Computed values

ZrPd8 in I4/mmm
functional: PET-OMat-S (machine-learned potential)
ΔH_f: -0.44 eV per atom

tetragonal GaIrRhTi in #119
functional: PET-MAD-S 1.6 (machine-learned potential)
average volume per atom: 14.3 Å³/atom

monoclinic MgO4Zn3 in #6, +1.5% uniaxial strain along [001], other dimensions held
functional: DFT-PBEsol
average distance from each atom to its closest neighbor: 1.981 Å
distance from oxygen to the closest atom in its first coordination shell: 1.971 Å
longest O bond length in the first coordination shell: 2.001 Å

orthorhombic CdHg3Se2Te2 in #35
functional: B1WC
remark: doubtful: the k-mesh, or the interpolation on it, may be too coarse
theoretical band gap: 0.42 eV

monoclinic O2Se in #15
functional: RPA@r²SCAN
ΔH_f: -0.66 eV per atom
experiment: O2Se (P42/mbc): formation enthalpy -225.35 kJ/mol (298 K)

trigonal Al2Ga4PSb5 in #156, +2.25% uniaxial strain along [1-100], other dimensions held
functional: DFT (r2SCAN)
average distance from each atom to its closest neighbor: 2.595 Å
distance from antimony to the closest atom in its first coordination shell: 2.641 Å
longest Sb bond length in the first coordination shell: 2.694 Å

tetragonal BaGe2 in #139
functional: DFT-PBEsol
theoretical band gap: 0.00 eV
experiment: BaGe2 (orthorhombic, Pnma): band gap 1.0 eV

cubic Ni4PdTi in #216
functional: DFT-PBEsol
ΔH_f: -0.35 eV per atom

CdZnSe2 in P3m1, -1.2% biaxial strain in the (0001) plane
functional: DFT-PBEsol
total energy per atom referenced to zero strain: 2.504 meV atom⁻¹
⟨σ_∥⟩ (tension positive): -1.201 GPa

rhombohedral Cd3MgS4 in #160
functional: DFT-PBEsol
average volume per atom: 24.2 Å³/atom

tetragonal Al4CuIr3 in #139, I4/mmm order with 50% unlike pairs
functional: DFT-PBEsol
ΔH_f: -0.76 eV per atom

tetragonal AlMo5W4 in #123
functional: DFT (r2SCAN)
D_calc: 13.13 g cm⁻³
average distance from each atom to its closest neighbor: 2.710 Å
a-axis lattice constant: 3.171 Å
unit-cell edge length c: 15.63 Å
⟨d⟩ from the Al site to its 8 NNs: 2.750 Å